Calculated properties

Calculations on COH* dissociation to CO* + H* at the (211) surface of rhodium with harmonic transition-state theory on optB88-vdW//rev-vdW-DF2 (remark: the same calculation in rev-vdW-DF2 missed its lab check on barriers) yield a log10 of the forward rate constant in s⁻¹ (200 °C) of 10.8, a log10 of the forward rate constant in s⁻¹ (300 °C) of 11.1, a log10 of the forward rate constant in s⁻¹ (400 °C) of 11.3 and a log10 of the backward rate constant in s⁻¹ (300 °C, per site at unit coverages) of 1.6.
With PBE0-D3(BJ)//ωB97X-D3(BJ), we obtain for the gas-phase EI fragmentation pathway Zr(O)H + e⁻ → ZrO + H⁺ + 2e⁻ (remark: not checked against measurements; a ground state's spin is unsure) a thermochemical threshold energy at 0 K of 16.40 eV.
Calculations on a Cl atom (bonded to Ge; accepting 2 H bonds from O; one of 2 alike) of intact adsorbed GeCl2 on hydroxyl-covered (0001) face of alpha-Al2O3 bearing 15.3 bridged OH groups per square nanometre (coverage 0.73 per nm²) with r2SCAN ΔSCF on r2SCAN+rVV10 geometries (remark: its lab check passed, but had no case like this) yield a core-level Cl 2p3/2 binding energy (from the vacuum level of the adsorbate-free surface, calibrated to one measured line) of 202.77 eV.
With rev-vdW-DF2, we obtain for the reaction 1/2 [RhCl(PF3)2]2(g) + 2 AlI3(g) → RhAl(s) + AlClI2(g) + 2 PF3(g) + 2 I2(g) (remark: this method missed its lab check, putting depositions too far uphill) an electronic reaction energy of 1.58 eV, a reaction free energy with each gas at 1 bar (200 °C) of -0.30 eV, a reaction free energy with each gas at 1 bar (300 °C) of -0.65 eV and a reaction free energy with each gas at 1 bar (400 °C) of -1.00 eV.
Calculations on a C atom (bonded to 2 H, C and S) of intact adsorbed EtSH on distorted, bare (100) slab of cubic TaN (coverage 0.65 per nm²) with RPBE ΔSCF on r2SCAN+rVV10 geometries (remark: its lab check passed, but had no case like this; the thin slab distorts; the surface is metastable, as it has a lower form; the slab is probably too thin, so it may be 0.4 eV off) yield a core-level C 1s binding energy (from the Fermi level, calibrated to one measured line) of 286.19 eV.
With PBEsol ΔSCF on r2SCAN+rVV10 geometries, we obtain for an S atom (in F3S; bonded to 3 F, and to Si of the surface) of reacted SF6 (split into F3S (on Si) and 3 × F (on Si)) on clean Si(100)-p(2×2) surface with asymmetric dimers (coverage 0.85 per nm²) (remark: not checked against measurements; other products may be lower; less sure, as electrons probably drifted into a level that the hole pulls down) a core-level S 2p3/2 binding-energy shift (relative to S bonded to 6 F in gaseous SF6) of -8.34 eV.
Calculations on W54Si36N10 in the amorphous state (melt-quenched) with r2SCAN on PBEsol geometries (remark: a learned potential made the glass) yield a rough share of the projected density of states at the Fermi level (on W) of 92 %, a rough share of the projected density of states at the Fermi level (on Si) of 6 % and a rough share of the projected density of states at the Fermi level (on N) of 2 %.
With PBE0-D3(BJ)//ωB97X-D3(BJ), we obtain for the gas-phase dissociative ionization e⁻ + RhBr(CO)3 → RhBr(CO)2⁺ + CO + 2 e⁻ (remark: not checked against measurements) a thermochemical threshold energy at 0 K of 10.56 eV.
With HSE06 (relaxed in HSE06), we obtain for the N_O defect in a-In-Ga-Zn-O with a cation ratio of In:Ga:Zn = 4:2:3 (at an O site originally bonded to Ga at 1.89 Å, Ga at 1.92 Å, In at 2.29 Å, In at 2.30 Å, Fermi level at the conduction band minimum, against ½N2 and ½O2) (remark: a learned potential made the glass; not checked against measurements, and a related check on crystals missed; one site in one model) a formation energy (charge +1) of 5.00 eV, a formation energy (charge 0) of 4.45 eV and a formation energy (charge -1) of 3.52 eV.
With binary-encounter-Bethe (BEB) theory on Hartree-Fock orbitals with an ωB97M-V threshold, we obtain for gaseous SiHFBr2 (name: dibromofluorosilane) (remark: not checked against measurements) a total electron-impact ionization cross section at 100 eV of 10.6 Å², a total electron-impact ionization cross section at 200 eV of 8.25 Å², a total electron-impact ionization cross section at 500 eV of 4.79 Å² and a total electron-impact ionization cross section at 1000 eV of 2.89 Å².
Calculations on interstitial nitrogen at a coherent (111) twin boundary in Al (aluminum) (space group No. 225) with r2SCAN (VASP) (remark: not checked against measurements) yield a segregation energy (on the lowest site in the fault, negative if bound) of -0.017 eV.
Calculations on the reaction O-H* + MoO2Cl2 → O-MoO2Cl* + HCl at a full inhibitor layer of ethanol (bound by EtOH + OH* → C2H5O* + H2O; 3.4 per nm²) on amorphous WO3 with 4.1 OH/nm² (model of the native oxide on W) (1.46 nm² cell, gas at 10 Pa) with transition-state theory on HSE06-D3(BJ)//r2SCAN+rVV10 (remark: not checked against measurements; one patch of a glass that a learned potential made; with estimated vibrations) yield a log10 of the net rate per site in s⁻¹, ignoring competing reactions (250 °C) of -4.4, a log10 of the net rate per site in s⁻¹, ignoring competing reactions (400 °C) of -3.4 and a log10 of the net rate per site in s⁻¹, ignoring competing reactions (550 °C) of -2.8.